## V2ReS6 (Cm), -0.75% uniaxial strain along [010]
r2SCAN+D3(BJ) results
atomic volume: 16.8 Å3/atom